[GGA-PBE] AlSr2SbO6 (Fm-3m): cell length a = 7.868 Å, crystal density = 5.727 g/cm3, average nearest-neighbor distance ⟨dNN⟩ = 2.110 Å, shortest center-to-vertex distance in the Sb coordination polyhedron = 2.000 Å, d_max from Sb to its first coordination shell = 2.000 Å